Simulation summary

compound & space group & system & method & remark & result \\
\hline
BaPtP$_2$O$_8$ & C2/m & p-type transport & r2SCAN with spin–orbit coupling & - & thermoelectric power at 900 K and a carrier density of 1e+18 cm⁻³ 777 μV K⁻¹; thermoelectric power at 900 K and a carrier density of 1e+19 cm⁻³ 579 μV K⁻¹; thermoelectric power at 900 K and a carrier density of 1e+20 cm⁻³ 380 μV K⁻¹; thermoelectric power at 900 K and a carrier density of 1e+21 cm⁻³ 182 μV K⁻¹ \\
Bi$_2$HoO$_4$Cl & P4/mmm & p-type transport & r2SCAN with spin–orbit coupling & - & thermoelectric power at 900 K and a carrier density of 1e+18 cm⁻³ 763 μV K⁻¹; thermoelectric power at 900 K and a carrier density of 1e+19 cm⁻³ 565 μV K⁻¹; thermoelectric power at 900 K and a carrier density of 1e+20 cm⁻³ 369 μV K⁻¹; thermoelectric power at 900 K and a carrier density of 1e+21 cm⁻³ 188 μV K⁻¹ \\
AuYO$_3$ & Pbcm & p-type transport & HSE06 with spin–orbit coupling & - & thermoelectric power at 900 K and a carrier density of 1e+18 cm⁻³ 811 μV K⁻¹; thermoelectric power at 900 K and a carrier density of 1e+19 cm⁻³ 612 μV K⁻¹; thermoelectric power at 900 K and a carrier density of 1e+20 cm⁻³ 414 μV K⁻¹; thermoelectric power at 900 K and a carrier density of 1e+21 cm⁻³ 217 μV K⁻¹ \\
Pt$_2$TlSe$_3$ & P-3m1 & p-type transport & r2SCAN with spin–orbit coupling & The undoped crystal's own electrons and holes change the coefficient by 10 μV/K or more up to 10¹⁸ per cm³ at 600 K and up to 10¹⁹ at 900 K, and the second set's often at heavier doping and lower temperature too. Those values hang on the gap, and on giving electrons and holes the same relaxation time. r2SCAN usually makes a gap too narrow. HSE06 gives these bands a gap of 0.92 eV & thermoelectric power at 900 K and a carrier density of 1e+18 cm⁻³ 86 μV K⁻¹; thermoelectric power at 900 K and a carrier density of 1e+19 cm⁻³ 368 μV K⁻¹; thermoelectric power at 900 K and a carrier density of 1e+20 cm⁻³ 287 μV K⁻¹; thermoelectric power at 900 K and a carrier density of 1e+21 cm⁻³ 111 μV K⁻¹ \\
SnPdSe$_4$ & C2/m & p-type transport & HSE06 with spin–orbit coupling & - & thermoelectric power at 900 K and a carrier density of 1e+18 cm⁻³ 35 μV K⁻¹; thermoelectric power at 900 K and a carrier density of 1e+19 cm⁻³ 108 μV K⁻¹; thermoelectric power at 900 K and a carrier density of 1e+20 cm⁻³ 134 μV K⁻¹ \\
AuBaTeF & P4/nmm & n-type carriers & HSE06 with spin–orbit coupling & - & thermoelectric power at 900 K and a carrier density of 1e+18 cm⁻³ -561 μV K⁻¹; thermoelectric power at 900 K and a carrier density of 1e+19 cm⁻³ -364 μV K⁻¹; thermoelectric power at 900 K and a carrier density of 1e+20 cm⁻³ -180 μV K⁻¹; thermoelectric power at 900 K and a carrier density of 1e+21 cm⁻³ -67 μV K⁻¹ \\
ordered Mg$_{0.5}$Cd$_{0.5}$GeP$_2$ & I-4 & p-type transport & HSE06 with spin–orbit coupling & - & thermoelectric power at 900 K and a carrier density of 1e+18 cm⁻³ 694 μV K⁻¹; thermoelectric power at 900 K and a carrier density of 1e+19 cm⁻³ 496 μV K⁻¹; thermoelectric power at 900 K and a carrier density of 1e+20 cm⁻³ 306 μV K⁻¹; thermoelectric power at 900 K and a carrier density of 1e+21 cm⁻³ 144 μV K⁻¹ \\
Ag6Te2Se & C2/m & holes & r2SCAN with spin–orbit coupling & The undoped crystal's own electrons and holes change the coefficient by 10 μV/K or more up to 10¹⁹ per cm³ at 300 K, up to 10²⁰ at 600 K and up to 10²⁰ at 900 K, and the second set's often at heavier doping and lower temperature too. Those values, of which some even have their sign reversed, hang on the gap, and on giving electrons and holes the same relaxation time. r2SCAN usually makes a gap too narrow. HSE06 gives these bands a gap of 0.07 eV & thermoelectric power at 900 K and a carrier density of 1e+18 cm⁻³ -46 μV K⁻¹; thermoelectric power at 900 K and a carrier density of 1e+19 cm⁻³ -15 μV K⁻¹; thermoelectric power at 900 K and a carrier density of 1e+20 cm⁻³ 163 μV K⁻¹; thermoelectric power at 900 K and a carrier density of 1e+21 cm⁻³ 103 μV K⁻¹ \\